Calculated properties

formula & case & method & remark & result \\
\hline
otherwise H-terminated Si(111) & reaction SiH3CH3(g) → SiH3* + CH3* (dissociative adsorption) at two neighbouring top atoms (bare Si and bare Si), 1.15 nm² cell & transition-state theory on RPBE//r²SCAN+rVV10 & r2SCAN+rVV10 missed its lab check on barriers & base-10 logarithm of the per-site rate (s⁻¹, per free site) of barrier crossing from the gas at 1 Torr and 400 °C -7.2; base-10 logarithm of the per-site rate (s⁻¹, per free site) of barrier crossing from the gas at 1 Torr and 600 °C -5.0; base-10 logarithm of the per-site rate (s⁻¹, per free site) of barrier crossing from the gas at 1 Torr and 800 °C -3.7; base-10 logarithm of the per-site rate (s⁻¹, per free site) of barrier crossing from the gas at 1 Torr and 1000 °C -2.7 \\
strained Si0.5Ge0.5(001)-(2×1):H, lattice-matched in plane to Si (−2.0%), with the reaction site excluded from the H coverage & reaction SiHCl3(g) → SiHCl2* + Cl* (dissociative adsorption) at the two atoms of one dimer (bare Si and bare Si), 2.36 nm² cell & transition-state theory on rev-vdW-DF2//r²SCAN+rVV10 & r2SCAN+rVV10 missed its lab check on barriers; one random arrangement of the alloy & base-10 logarithm of the per-site rate (s⁻¹, per free site) of barrier crossing from the gas at 1 Torr and 400 °C 1.4; base-10 logarithm of the per-site rate (s⁻¹, per free site) of barrier crossing from the gas at 1 Torr and 600 °C 1.4; base-10 logarithm of the per-site rate (s⁻¹, per free site) of barrier crossing from the gas at 1 Torr and 800 °C 1.5; base-10 logarithm of the per-site rate (s⁻¹, per free site) of barrier crossing from the gas at 1 Torr and 1000 °C 1.5; log k (base 10, s⁻¹) referenced to the adsorbed state, T = 400 °C 9.7; log k (base 10, s⁻¹) referenced to the adsorbed state, T = 600 °C 10.2 \\